Calculated properties

formula & theory & E − E_initial [eV] \\
\hline
Si(001) surface with 1 B, 4 P and 1 H atoms added (configuration 621654) & r2SCAN & -0.92 \\
HfO2: monoclinic HfO2 with 2 Ti and 2 H added, and 2 Hf removed, structure 7fe108 & PBEsol & -0.52 \\
In2O3: In2O3 with 3 O and 1 H added, in charge state −1, structure d88ab1 & PBEsol & -0.29 \\
SiC: 4H-SiC with 2 C, 1 F and 1 N added, in charge state +1, structure c7aa61 & PBEsol & -3.96 \\
Al2O3: the α-Al2O3(0001) surface with 2 Al and 2 F added, and 1 O removed, structure 6df320 & r2SCAN & -0.41 \\
TiN: the TiN(001) surface with 1 Cl and 2 O added, and 1 N removed, structure d55cfc & PBEsol & -6.04 \\
SiO2: α-quartz with 1 O and 3 H added, and 1 Si removed, structure 74a153 & PBEsol & -0.32 \\
BN: monolayer hexagonal BN with 1 B, 1 F and 1 O added, and 2 N removed, structure 7db469 & PBEsol & -0.38 \\
ZrO2: monoclinic ZrO2 with 3 O removed, in charge state +1, structure 14e62f & r2SCAN & 0.14 \\
Cu: the Cu(111) surface with 3 O and 3 H added, structure d43ec9 & PBEsol & -3.82 \\
WS2: monolayer WS2 with 3 W removed, structure 7a314e & r2SCAN & -1.53 \\
GaN: GaN with 1 O and 3 H added, and 1 Ga and 1 N removed, in charge state +1, structure 2429c8 & PBEsol & 0.64 \\